Task: estimate the MACE-MPA-0 (machine-learned potential) result for Pd2SrBaP2 [P-3m1].
Answer: Hill shear modulus 29.12 GPa, aggregate Young's modulus Y (VRH) 76.83 GPa, stiffness matrix element C11 127.7 GPa, stiffness matrix element C12 68.90 GPa, stiffness matrix element C13 41.91 GPa and stiffness matrix element C33 93.50 GPa

Q: What does MACE-MPA-0 (machine-learned potential) give for Pd2ScLa [P4/mmm]?
A: The Hill shear modulus is 24.96 GPa, the aggregate Young's modulus Y (VRH) is 67.08 GPa, the stiffness matrix element C11 is 96.17 GPa, the stiffness matrix element C12 is 53.90 GPa, the stiffness matrix element C13 is 55.45 GPa and the stiffness matrix element C33 is 127.8 GPa.

Q: What does PET-OMat-S (machine-learned potential) give for PtLa2As2 [P6_3/mmc]?
A: The Hill shear modulus is 37.49 GPa, the aggregate Young's modulus Y (VRH) is 97.89 GPa, the stiffness matrix element C11 is 146.7 GPa, the stiffness matrix element C12 is 76.83 GPa, the stiffness matrix element C13 is 52.70 GPa and the stiffness matrix element C33 is 111.8 GPa.

Task: estimate the DFT-PBEsol result for SnAgSiAs3 [P1].
Answer: Hill shear modulus 25.68 GPa, aggregate Young's modulus Y (VRH) 67.94 GPa, max. Γ phonon freq. (computed cell) 398.5 1/cm, formation energy referenced to the Cc phases of AgSn2As3 and AgSi2As3 -0.043 meV atom⁻¹, VRH Poisson's ratio 0.323 and isotropic aggregate V_P 4.257 km/s

Task: estimate the MACE-MPA-0 (machine-learned potential) result for ZrTiO [P3m1].
Answer: Hill shear modulus 75.99 GPa, aggregate Young's modulus Y (VRH) 200.6 GPa, stiffness matrix element C11 289.2 GPa, stiffness matrix element C12 116.6 GPa, stiffness matrix element C13 143.4 GPa and stiffness matrix element C33 290.6 GPa

Q: What does MACE-MPA-0+D3(BJ) (machine-learned potential) give for Sc4Sb3AsO12 [R3m]?
A: The Hill shear modulus is 36.57 GPa, the aggregate Young's modulus Y (VRH) is 95.91 GPa, the stiffness matrix element C11 is 192.4 GPa, the stiffness matrix element C12 is 96.97 GPa, the stiffness matrix element C13 is 43.27 GPa and the stiffness matrix element C33 is 91.19 GPa.

Task: estimate the PET-OMat-S (machine-learned potential) result for RhNb4 [R-3m].
Answer: Hill shear modulus 61.40 GPa, aggregate Young's modulus Y (VRH) 166.1 GPa, stiffness matrix element C11 265.3 GPa, stiffness matrix element C12 150.4 GPa, stiffness matrix element C13 147.2 GPa and stiffness matrix element C33 265.7 GPa

Task: estimate the MACE-MPA-0 (machine-learned potential) result for GaCrV5Ta [Pmm2].
Answer: Hill shear modulus 62.76 GPa, aggregate Young's modulus Y (VRH) 163.1 GPa, max. Γ phonon freq. (computed cell) 172.6 1/cm, formation energy referenced to the Pm-3 phases of V6CrGa and Ta6CrGa 6.325 meV atom⁻¹, VRH Poisson's ratio 0.300 and isotropic aggregate V_P 5.142 km/s

Q: What does DFT-PBEsol give for Ba3As2O2Se6 [P-3m1]?
A: The Hill shear modulus is 6.63 GPa, the aggregate Young's modulus Y (VRH) is 18.54 GPa, the stiffness matrix element C11 is 31.47 GPa, the stiffness matrix element C12 is 28.97 GPa, the stiffness matrix element C13 is 19.06 GPa and the stiffness matrix element C33 is 90.09 GPa.

Task: estimate the PET-OMat-S (machine-learned potential) result for Sn4Ru4Sr3 [I-43m].
Answer: Hill shear modulus 28.81 GPa, aggregate Young's modulus Y (VRH) 76.86 GPa, stiffness matrix element C11 111.0 GPa, stiffness matrix element C12 60.22 GPa, stiffness matrix element C44 31.35 GPa and VRH Poisson's ratio 0.334

Q: What does MACE-MPA-0 (machine-learned potential) give for ZnRu2W [P4/mmm]?
A: The Hill shear modulus is 94.76 GPa, the aggregate Young's modulus Y (VRH) is 251.0 GPa, the stiffness matrix element C11 is 325.4 GPa, the stiffness matrix element C12 is 220.0 GPa, the stiffness matrix element C13 is 190.8 GPa and the stiffness matrix element C33 is 297.2 GPa.

Task: estimate the MACE-MPA-0 (machine-learned potential) result for CdZn4Sc6Si [Cmmm].
Answer: Hill shear modulus 34.78 GPa, aggregate Young's modulus Y (VRH) 88.40 GPa, max. Γ phonon freq. (computed cell) 267.4 1/cm, formation energy referenced to the Cmmm phases of Sc6Zn5Si and Sc6Cd5Si 11.92 meV atom⁻¹, VRH Poisson's ratio 0.271 and isotropic aggregate V_P 4.754 km/s

Q: What does PET-MAD-S 1.6 (machine-learned potential) give for IrW3Ta4 [Pmmm]?
A: The Hill shear modulus is 81.00 GPa, the aggregate Young's modulus Y (VRH) is 213.7 GPa and the VRH Poisson's ratio is 0.319.

Task: estimate the MACE-MPA-0 (machine-learned potential) result for SnNb3Hf3Si [R-3].
Answer: Hill shear modulus 68.09 GPa, aggregate Young's modulus Y (VRH) 175.0 GPa, stiffness matrix element C11 218.0 GPa, stiffness matrix element C12 83.60 GPa, stiffness matrix element C13 99.31 GPa and stiffness matrix element C33 222.9 GPa

Q: What does PET-OMat-S (machine-learned potential) give for Hf3Co2Si4 [C2/m]?
A: The Hill shear modulus is 76.86 GPa, the aggregate Young's modulus Y (VRH) is 199.3 GPa, the VRH Poisson's ratio is 0.296, the isotropic aggregate V_P is 5.318 km/s, the polycrystalline shear wave velocity is 2.862 km/s and the Θ_D (elastic) is 385.3 K.

Task: estimate the PET-MAD-S 1.6 (machine-learned potential) result for K2N2Cl [C2/m].
Answer: Hill shear modulus 10.62 GPa, aggregate Young's modulus Y (VRH) 26.75 GPa, VRH Poisson's ratio 0.260, isotropic aggregate V_P 4.058 km/s, polycrystalline shear wave velocity 2.312 km/s and Θ_D (elastic) 266.4 K

Task: estimate the PET-OMAD-S (machine-learned potential) result for Nb8Ir [Fmmm].
Answer: Hill shear modulus 49.78 GPa, aggregate Young's modulus Y (VRH) 136.2 GPa, VRH Poisson's ratio 0.368, isotropic aggregate V_P 4.858 km/s, polycrystalline shear wave velocity 2.220 km/s and Θ_D (elastic) 289.2 K

Task: estimate the DFT-r2SCAN result for Al3NiCo2 [P3m1] (remark: doubtful).
Answer: Hill shear modulus 39.01 GPa, aggregate Young's modulus Y (VRH) 107.1 GPa, stiffness matrix element C11 191.4 GPa, stiffness matrix element C12 145.9 GPa, stiffness matrix element C13 93.06 GPa and stiffness matrix element C33 211.4 GPa

Q: What does PET-MAD-S 1.6 (machine-learned potential) give for Ru3Zr2Hf [P-3m1]?
A: The Hill shear modulus is 64.30 GPa, the aggregate Young's modulus Y (VRH) is 165.6 GPa, the stiffness matrix element C11 is 210.7 GPa, the stiffness matrix element C12 is 79.08 GPa, the stiffness matrix element C13 is 99.11 GPa and the stiffness matrix element C33 is 193.4 GPa.

Q: What does MACE-MPA-0 (machine-learned potential) give for MnWVTi [F-43m]?
A: The Hill shear modulus is 62.68 GPa, the aggregate Young's modulus Y (VRH) is 170.6 GPa, the stiffness matrix element C11 is 339.0 GPa, the stiffness matrix element C12 is 137.5 GPa, the stiffness matrix element C44 is 45.17 GPa and the VRH Poisson's ratio is 0.361.

Task: estimate the MACE-MPA-0 (machine-learned potential) result for PdRh2PtAg2 [C2/m].
Answer: Hill shear modulus 57.57 GPa, aggregate Young's modulus Y (VRH) 153.7 GPa, max. Γ phonon freq. (computed cell) 200.3 1/cm, formation energy referenced to the P2/m phases of RhPtAg and PdRhAg -4.109 meV atom⁻¹, VRH Poisson's ratio 0.335 and isotropic aggregate V_P 4.276 km/s

Task: estimate the PET-OMat-S (machine-learned potential) result for chalcopyrite AlAgTe2.
Answer: Hill shear modulus 16.20 GPa, aggregate Young's modulus Y (VRH) 43.09 GPa, stiffness matrix element C11 57.15 GPa, stiffness matrix element C12 36.34 GPa, stiffness matrix element C13 35.15 GPa and stiffness matrix element C33 52.84 GPa

Task: estimate the MACE-MPA-0 (machine-learned potential) result for HfTa2WC4 [P2/m].
Answer: Hill shear modulus 201.1 GPa, aggregate Young's modulus Y (VRH) 508.1 GPa, max. Γ phonon freq. (computed cell) 688.5 1/cm, VRH Poisson's ratio 0.264, isotropic aggregate V_P 6.627 km/s and polycrystalline shear wave velocity 3.755 km/s

Q: What does EAM (force field) give for Co9Ag7 [P3m1]?
A: The Hill shear modulus is 48.09 GPa, the aggregate Young's modulus Y (VRH) is 129.8 GPa, the stiffness matrix element C11 is 215.2 GPa, the stiffness matrix element C12 is 124.1 GPa, the stiffness matrix element C13 is 96.81 GPa and the stiffness matrix element C33 is 230.0 GPa.